Calculated properties

GGA-PBEsol predicts that kalsilite (KAlSiO4) in P63, no. 173 (-3% (11-20) biaxial strain, out-of-plane dimension fixed) (remark: doubtful) has a hole effective mass (harmonic mean over directions) of 2.020 m₀.
GGA-PBE gives Mg4HgTe5 in Imm2 (remark: without LO-TO splitting) a highest phonon wavenumber at q = 0 (without LO–TO splitting) of 260 cm-1.
GGA-PBEsol predicts that AlGaP2Se8 in C2 has a crystal density of 4.405 g cm⁻³, an average distance from each atom to its closest neighbor of 2.260 Å, an a of 8.806 Å, a b of 8.313 Å, a c-axis lattice parameter of 8.141 Å and an interaxial angle β in the conventional cell of 90.11 °.
PET-OMAD-S (machine-learned potential) predicts that Zr3CN2 in P-3m1, no. 164 has a volume of 12.1 Å^3/atom.